Computed values

CaMnB₂O₅(010) surface (P2₁/c) | r²SCAN+U | surface energy 0.53 J/m²
HfSnO₄(111) surface (P2/c) | r²SCAN | surface energy 1.47 J/m²
Pd₃Bi(001) surface (Pmma) | r²SCAN | surface energy 0.95 J/m²
La₂Cu₂Ag(041) surface (Cmmm) | DFT-LDA | surface energy 1.02 J/m²
Y2MnSi2 (C2/m), (001) surface | r²SCAN | surface energy 1.31 J/m²
Ti₉C₂N₄(112̄3) surface (P3̄c1) | r²SCAN | surface energy 2.27 J/m²
Mg₄₀Zn₇SnN₃₂(100) surface (Imm2) | r²SCAN (remark: may be polar) | surface energy 1.32 J/m²
Rb₆OBr₄(123̄2) surface (R3̄c) | r²SCAN+rVV10 | surface energy 0.27 J/m²
Zr3O (R-3c), (01-12) surface | r²SCAN | surface energy 1.98 J/m²
Zn7AlSn8As16 (I-4), (103) surface | r²SCAN | surface energy 0.65 J/m²
Y₄HfN₄(0001) surface (R3̄m) | r²SCAN | surface energy 1.20 J/m²
cubic perovskite BZO(210) surface | r²SCAN | surface energy 1.44 J/m²
Cd₂GaBi₅(201̄) surface (Cm) | GGA-PBEsol (remark: perhaps lowered by a distortion) | surface energy 0.35 J/m²
ZrMn₆Sn₆(101̄0) surface (P6/mmm) | RPBE | surface energy 1.04 J/m²
Cu6Zn3Sn3Se4S8 (Cm), (001) surface | r²SCAN | surface energy 0.38 J/m²
hexagonal tantalum heminitride(112̄2) surface (P3̄1m) | r²SCAN+rVV10 | surface energy 3.35 J/m²